Crystal & System & Method & Remark & Result \\
\hline
diamond-cubic Si (Fd-3m) with 3.12% of its atoms replaced by Bi (1.5×10²¹ cm⁻³) & non-SOC calculation, ordered array of neutral impurities, host at its undoped r2SCAN lattice constants & LAK on r²SCAN geometries & the same calculation in HSE06 missed its lab check & calculated energy gap change of the dopant-free host with an equal number of excess electrons in a homogeneous neutralizing background -0.009 eV; optical effective mass m*$_{opt}$ of the dopant-free host with as many extra electrons and a uniform neutralizing background 0.388 m_e; unscreened plasma energy ħω_p of the undoped host at the same electron density in jellium 2.35 eV \\
Si (Fd-3m) with As on 0.781% of the Si sites (3.9×10²⁰ cm⁻³) & periodic array of neutral dopants, at the undoped r2SCAN lattice, no spin-orbit coupling & r2SCAN & the same calculation in HSE06 missed its lab check & calculated energy gap change of the dopant-free host with an equal number of excess electrons in a homogeneous neutralizing background -0.004 eV; optical effective mass m*$_{opt}$ of the dopant-free host with as many extra electrons and a uniform neutralizing background 0.337 m_e; unscreened plasma energy ħω_p of the undoped host at the same electron density in jellium 1.26 eV \\
F-substituted β-Ga$_2$O$_3$ (C2/m, F on O sites, F/(F+O) = 2.78 at.%, 1.6×10²¹ cm⁻³) & dopants: neutral and periodic, site neighbors: 3 Ga (1 tetrahedral), lattice: undoped r2SCAN, site symmetry: m, SOC: off & TASK on r²SCAN geometries & the same calculation in HSE06 missed its lab check; another form is close in energy, and other methods may prefer it & calculated energy gap change of the dopant-free host with an equal number of excess electrons in a homogeneous neutralizing background -0.056 eV; absorption-edge blueshift for the pristine host with as many added electrons and a uniform compensating background 1.247 eV; optical effective mass m*$_{opt}$ of the dopant-free host with as many extra electrons and a uniform neutralizing background 0.490 m_e; unscreened plasma energy ħω_p of the undoped host at the same electron density in jellium 2.11 eV \\
Al-doped 4H-SiC (P6₃mc, 0.781% of Si sites substituted, 3.8×10²⁰ cm⁻³) & uncharged dopants in a regular array, each on a hexagonal site next to 4 carbon atoms, r2SCAN lattice as before doping, 3m symmetry at the dopant, SOC ignored & r2SCAN & the same calculation in HSE06 missed its lab check; another form is close in energy, and other methods may prefer it & calculated host band gap change from the same number of free holes alone (jellium countercharge, no dopant atoms) 0.010 eV; hole optical mass in the jellium-doped pure host at equal carrier density 1.19 m_e; unscreened plasma energy of the undoped host at the same hole concentration with a jellium background 0.662 eV \\
heavily oxygen-doped GaN (P63mc, 2.78% of the nitrogen replaced, 1.2×10²¹ dopant atoms/cm³) & non-SOC calculation, ordered array of neutral impurities, host at its undoped r2SCAN lattice constants & r2SCAN & the same calculation in HSE06 missed its lab check & calculated energy gap change of the dopant-free host with an equal number of excess electrons in a homogeneous neutralizing background -0.023 eV; absorption-edge blueshift for the pristine host with as many added electrons and a uniform compensating background 1.509 eV; optical effective mass m*$_{opt}$ of the dopant-free host with as many extra electrons and a uniform neutralizing background 0.462 m_e; unscreened plasma energy ħω_p of the undoped host at the same electron density in jellium 1.91 eV \\
Ta-doped In$_2$O$_3$ (Ia-3, 9.5×10²⁰ cm⁻³, 3.12% of In sites substituted) & neutral impurity under periodic boundary conditions, site surrounded by 6 O, site-symmetry group 2, cell held at the undoped r2SCAN lattice, without spin-orbit coupling & HSE06 on r²SCAN geometries & this method missed its lab check; another form is close in energy, and other methods may prefer it & calculated energy gap change of the dopant-free host with an equal number of excess electrons in a homogeneous neutralizing background -0.215 eV; absorption-edge blueshift for the pristine host with as many added electrons and a uniform compensating background 1.595 eV; optical effective mass m*$_{opt}$ of the dopant-free host with as many extra electrons and a uniform neutralizing background 0.426 m_e; unscreened plasma energy ħω_p of the undoped host at the same electron density in jellium 2.48 eV \\
GaN in the P63mc structure containing 9.2×10²⁰ sulfur impurities per cubic centimeter on 2.08% of the nitrogen lattice positions & non-SOC calculation, ordered array of neutral impurities, host at its undoped r2SCAN lattice constants & LAK on r²SCAN geometries & the same calculation in HSE06 missed its lab check & calculated energy gap change of the dopant-free host with an equal number of excess electrons in a homogeneous neutralizing background -0.016 eV; absorption-edge blueshift for the pristine host with as many added electrons and a uniform compensating background 1.277 eV; optical effective mass m*$_{opt}$ of the dopant-free host with as many extra electrons and a uniform neutralizing background 0.419 m_e; unscreened plasma energy ħω_p of the undoped host at the same electron density in jellium 1.74 eV \\
3C-SiC (F-43m) with P on 6.25% of the C sites (3.0×10²¹ cm⁻³) & periodic array of neutral dopants, at the undoped r2SCAN lattice, no spin-orbit coupling & HSE06 on r²SCAN geometries & this method missed its lab check & calculated energy gap change of the dopant-free host with an equal number of excess electrons in a homogeneous neutralizing background -0.108 eV; optical effective mass m*$_{opt}$ of the dopant-free host with as many extra electrons and a uniform neutralizing background 0.392 m_e; unscreened plasma energy ħω_p of the undoped host at the same electron density in jellium 3.26 eV \\